DFT results

Task: estimate the PBEsol result for AgTe$_{2}$Zn [Cm].
Answer: density of states within about 0.4 eV of the Fermi level 0.485 states/eV per atom and energy relative to the I-42d order -11.18 meV/atom

Task: estimate the PBEsol result for Fe$_{3}$Ni$_{3}$Pd$_{2}$Pt$_{4}$ [P2/m].
Answer: formation energy -0.1 eV/atom

Task: estimate the HSE06 result for BeSn$_{2}$Te$_{4}$Zn [C2/m] (remark: doubtful: it includes the strain energy of another functional's geometry).
Answer: formation energy -0.1 eV/atom

Q: What does MS-PBEl give for Co$_{2}$PtV$_{3}$ [P4/mmm]?
A: The density of states within about 0.2 eV of the Fermi level is 1.045 states/eV per atom.

Q: What does PBEsol give for AlC$_{3}$Cr$_{2}$Ta$_{2}$ [P6$_{3}$/mmc] ((0001) in-plane biaxial strain of +0.5%)?
A: The magnetic moment is 0.2 μB/atom.

Task: estimate the SevenNet-0 (machine-learned potential) result for CrHg$_{5}$Ni$_{2}$O$_{8}$ [P4/mmm].
Answer: lowest optical phonon at the zone centre (negative if imaginary) -60.74 cm⁻¹

Q: What does HSE03 give for Fe$_{8}$MnNi$_{3}$ [Pmmm] (under 7.5 GPa)?
A: The magnetic moment is 2.5 μB/atom.

Q: What does r²SCAN give for Cu$_{2}$InO$_{4}$Sc [R$\bar{3}$m]?
A: The shear modulus (Hill average) is 44.35 GPa, the Young's modulus (Hill average) is 120.8 GPa, the elastic constant C11 is 206.1 GPa, the elastic constant C12 is 77.16 GPa and the elastic constant C13 is 108.2 GPa.

Q: What does r²SCAN give for Al$_{3}$As$_{4}$BiIn$_{2}$ [I$\bar{4}$m2]?
A: The volume is 27 Å³/atom.

Task: estimate the LDA result for O$_{6}$Pb$_{3}$W [Fm$\bar{3}$m] (under 1.5 GPa).
Answer: volume 15 Å³/atom

Q: What does LDA give for HfTiCu3 [P4mm] (remark: doubtful: it includes the strain energy of another functional's geometry)?
A: The formation energy is -0.1 eV/atom.

Q: What does EAM (force field) give for PtAu2Fe4 [Cmmm]?
A: The volume is 13 Å³/atom.

Q: What does r²SCAN+rVV10 give for As$_{2}$CrSe$_{6}$ [R3] (ε$_{biax}$ = +2.4% in the (0001) plane, all other strains zero)?
A: The magnetic moment is 0.2 μB/atom.

Task: estimate the MS1 result for AlGa$_{4}$NP$_{4}$ [R3m].
Answer: hole mass (harmonic mean over directions) 0.275 m_e

Task: estimate the r²SCAN result for Fe$_{2}$Ga$_{3}$ [P$\bar{3}$m1].
Answer: bulk modulus 109 GPa

Task: estimate the HSE06 result for Hf4AuGeC2 [P-6m2] (-1.5% biaxial strain in the (0001) plane).
Answer: volume 16 Å³/atom